formula; space group; functional; atomic volume [Å³ per atom]
cubic Nb₆AlBi; Pm-3; PET-OMAD-S (machine-learned potential); 17.9